Computed values

1. Hg₃ZnSe₂Te₂ (R3m), (112̄0) facet, 6.6 Å slab: GAM EA 4.16 eV
2. K2ScBiTe4 (P2/m), Pb substituting for Bi, 1 in 4: r²SCAN+rVV10 ΔE_sub 0.40 eV
3. BaSr2CaTe4 (P2/m), Cl substituting for Te (next to 2 Ba, 1 Ca and 3 Sr), 1 in 16: PET-OMat-S (machine-learned potential) ΔE_sub -0.77 eV
4. Rb2KCoH6 (Fm-3m), (110) surface, 8.8 Å film: HISS calculated E_g (direct) 3.746 eV
5. VRh₄Pt₄ (I4/mmm): r2SCAN electronic density of states near the Fermi level (within about 0.2 eV) 0.802 states/eV per atom
6. Ca₄S₃OCl₄ (C2): r²SCAN+D3(BJ) atomic volume 22.3 Å^3/atom
7. Hf2Sn3Se10 (C2/m): rVV10 formation energy -0.65 eV/atom
8. ZrAuGa, (112̄0)-cut slab, approx. thickness 9 Å, Cu instead of the outermost Au: SOGGA electronic density of states near the Fermi level (within about 0.2 eV) 0.938 states/eV per atom
9. ZrRh₅P (P4/mmm), neutral point defect Hᵢ, 28-atom supercell, elemental reference states: HSE06 (remark: doubtful: it includes the strain energy of another functional's geometry) E_form -0.29 eV
10. MoSi2-type Au2Al (I4/mmm), (101) surface, 6.2 Å film: r²SCAN+SOC surface energy σ 1.26 J/m2
11. La10ZnAgPb6 (P-31m): HSE06 S-wave velocity of the polycrystalline material 1.749 km s⁻¹, Debye temperature from elastic wave velocities 181.9 K
12. BiSeBr, neutral Bi-on-Br antisite in a sheet, 36-atom cell: HSE06 geometric thickness (center to center of the outermost atoms) 3.907 Å, mean radial shift ⟨Δr⟩ of the defect's first neighbours (negative if inward) -0.008 Å, maximum atomic displacement in the host lattice 0.166 Å
13. Sr₄Mg₃Al (P4/mmm), neutral point defect Sr(Mg) (8-fold site), calculated in a cell of 32 atoms: HSE06 electronic density of states near the Fermi level (within about 0.4 eV) 0.673 states/eV per atom
14. Ca₂ZrSnP₂N₂ (P2/m): revTPSS (remark: doubtful: it includes the strain energy of another functional's geometry) enthalpy of mixing ΔH_mix from the P2/m end members Ca₂ZrSnN₄ and Ca₂ZrSnP₄ 317.0 meV atom⁻¹
15. InAl2P2As (I-4m2): r²SCAN+D4 calculated E_g (direct) 2.120 eV
16. BiSbTe₃ (P2₁/m), atomically thin sheet, 2L: r²SCAN+D3(BJ) VBM depth below vacuum 5.05 eV
17. CaLa2O4 (Fd-3m), S substituting for O, 1 in 32: r2SCAN (remark: doubtful) ΔE_sub 2.11 eV
18. Sr₆SeTe₅ (C2/m), (010) facet, 20.8 Å slab: r2SCAN calculated E_gap 1.82 eV
19. CdHg₄Te₅ (I4̄m2), (100) facet, 4.6 Å slab: PET-OMAD-S+D3(BJ) (machine-learned potential) surface energy σ 0.36 J/m2
20. BeZnS₂ (Pmn2₁), (110) facet, 9.7 Å slab: HSE12s calculated E_gap 3.01 eV
21. Pb4S2SeTe (R-3m), (10-10) surface, 6.2 Å film: HSE06 calculated E_gap 0.80 eV
22. CaSnO3 (Cmcm), (110) surface, 9.0 Å film: r2SCAN surface energy σ 1.69 J/m2
23. Ag₂TlAlS₄ (I4̄): r2SCAN G_H 15.97 GPa, Hill-averaged Young's modulus 44.07 GPa, elastic stiffness c11 76.01 GPa, elastic stiffness c12 54.82 GPa, elastic stiffness c13 54.17 GPa, elastic stiffness c33 70.27 GPa
24. In₃Ga₅Te₄Se₄ (Pm), point defect I(Se) (site 4 of 4), 1 out of 8: r²SCAN-L (remark: doubtful: it includes the strain energy of another functional's geometry) ΔE_sub 1.19 eV